{"formula": "orthorhombic FeTi2TaO8", "sg": "Cmmm, #65", "xc": "r2SCAN+U", "incompressibility [GPa]": 229}
{"formula": "triclinic Al4GeSe3S", "sg": "P1, #1", "case": "temperature: 300", "xc": "Boltzmann equation in r2SCAN+rVV10", "mean κ_lat at T = 300 K obtained by solving the phonon Boltzmann equation with r2SCAN force constants [W m-1 K-1]": 14.51, "smallest principal value of the lattice thermal conductivity tensor at 300 K from r²SCAN with van der Waals interactions [W m-1 K-1]": 12.9, "ratio of largest to smallest principal lattice thermal conductivity at 300 K from the phonon Boltzmann equation at the r²SCAN level": 1.22, "⟨Γ/ω⟩ (phonon BTE, r2SCAN, 300 K) [%]": 0.55, "proportion of κ_L due to wave-like phonon tunnelling at 300 K (Boltzmann equation, r2SCAN) [%]": 0.43}
{"formula": "tetragonal CuAlSi2As4", "sg": "I-42m, #121", "xc": "DFT (r2SCAN)", "density ρ [g/cm^3]": 4.40, "energy relative to competing phases [meV per atom]": 33, "cohesive energy of the solid [eV/atom]": 3.75}
{"formula": "MgTaN2", "sg": "R-3m", "case": "(10-14) surface", "xc": "DFT (r2SCAN)", "work function [eV]": 2.49}
{"formula": "monoclinic Pt2HfS6", "sg": "C2/m, #12", "xc": "r2SCAN+rVV10", "cell volume per atom [Å³/atom]": 20.7}
{"formula": "Ge2Se", "sg": "Cmmm", "case": "temperature: 300", "xc": "DFT (r2SCAN)", "remark": "without scattering by electrons", "r2SCAN-BTE phonon thermal conductivity at 300 K, maximised over all directions [W m-1 K-1]": 13.46, "r2SCAN-BTE orientationally averaged lattice thermal conductivity at 300 K in the isotopically pure limit [W m-1 K-1]": 8.35, "phononic thermal conductivity κ_ph parallel to the crystallographic a axis at 300 K from the BTE at the r2SCAN level [W m-1 K-1]": 4.23, "lattice thermal cond. κ_latt ∥ b (T = 300 K, r2SCAN, Boltzmann eq.) [W m-1 K-1]": 13.46, "lattice contribution to the c-axis thermal conductivity at 300 K from Boltzmann transport theory at the r2SCAN level [W m-1 K-1]": 5.79}
{"formula": "rhombohedral Ca2Y4Te5Cl2", "sg": "R-3m, #166", "xc": "r2SCAN+rVV10", "density ρ [g/cm^3]": 5.11, "energy relative to competing phases [meV per atom]": 37, "cohesive energy of the solid [eV/atom]": 4.72, "density of states at the Fermi energy [per eV per atom]": 0.32}
{"formula": "hexagonal RaGeO3", "sg": "P6_3/mmc, #194", "xc": "HSEsol", "cell volume per atom [Å³/atom]": 14.3}
{"formula": "orthorhombic BaV4O11", "sg": "Cmc2_1, #36", "case": "(010)-oriented surface", "xc": "r2SCAN+U", "remark": "perhaps lowered by a distortion", "surface formation energy [J/m2]": 0.12}
{"formula": "CaFeO3", "sg": "Pnma", "xc": "phonons alone in PBEsol, with the spins held in order, at 300 K", "phonon-limited electron mean free path at 300 K [nm]": 5.0, "phonon-limited electrical resistivity at 300 K [uOhm cm]": 32.78}
{"formula": "trigonal Cu15Zn8GeS24", "sg": "P3m1, #156", "case": "wavelength: 555, thickness: 200", "xc": "r2SCAN, from the optical spectrum", "Drude plasma energy ħω_p [eV]": 1.88}
{"formula": "orthorhombic MgGaSbSe", "sg": "Pmm2, #25", "xc": "r2SCAN+rVV10", "magnetization M [μB/atom]": 0.00}
{"formula": "tetragonal BaCu2O2", "sg": "I4_1/amd, #141", "xc": "r2SCAN+U", "density ρ [g/cm^3]": 5.99}
{"formula": "rhombohedral Sn6Ge7Te10S3", "sg": "R3, #146", "xc": "r2SCAN+rVV10", "modulus of rigidity (G) [GPa]": 21, "modulus of elasticity in tension [GPa]": 53}
{"formula": "rhombohedral MgAlAsSe", "sg": "R3m, #160", "xc": "HSE06 with spin-orbit coupling where it matters, at 300 K", "hole density-of-states effective mass (HSE06) [m_e]": 0.75}
{"formula": "rhombohedral Fe3Sn2S2", "sg": "R-3m, #166", "case": "(0001)-oriented surface", "xc": "DFT (r2SCAN)", "surface formation energy [J/m2]": 0.49}
{"formula": "hexagonal Ta4GeSi7", "sg": "P6_222, #180", "xc": "DFT (r2SCAN)", "r.m.s. velocity on the Fermi surface [10⁵ m/s]": 4.14, "a-axis plasma frequency [eV]": 2.95, "intraband plasma frequency for b-axis polarisation [eV]": 2.95, "intraband plasma frequency for c-axis polarisation [eV]": 3.44}
{"formula": "tetragonal Sc2NiAl", "sg": "P4/mmm, #123", "xc": "DFT (r2SCAN)", "density ρ [g/cm^3]": 4.16, "energy relative to competing phases [meV per atom]": 44, "cohesive energy of the solid [eV/atom]": 4.55, "density of states at the Fermi energy [per eV per atom]": 0.55}
{"formula": "Sr2Nb2O7", "sg": "Cmc21", "xc": "DFT (r2SCAN)", "r2SCAN electronic dielectric constant": 4.36}
{"formula": "beta-SrCN2", "sg": "R-3m, #166", "xc": "r2SCAN+rVV10", "density ρ [g/cm^3]": 3.12, "energy relative to competing phases [meV per atom]": -392, "cohesive energy of the solid [eV/atom]": 5.81}
{"formula": "monoclinic LiY2S3", "sg": "C2/m, #12", "case": "(131)-oriented surface", "xc": "DFT (r2SCAN)", "surface formation energy [J/m2]": 0.58}
{"formula": "rhombohedral Sr2Y3N4", "sg": "R-3m, #166", "xc": "DFT-PBEsol", "density ρ [g/cm^3]": 5.06, "energy relative to competing phases [meV per atom]": 46, "density of states at the Fermi energy [per eV per atom]": 0.15}
{"formula": "rhombohedral BaTeO3", "sg": "R3c, #161", "xc": "DFT (r2SCAN)", "modulus of rigidity (G) [GPa]": 16, "modulus of elasticity in tension [GPa]": 42}
{"formula": "monoclinic BaSr2Ca2Ge2N6", "sg": "C2/m, #12", "xc": "hybrid DFT (HSE06)", "calculated bandgap energy [eV]": 3.07}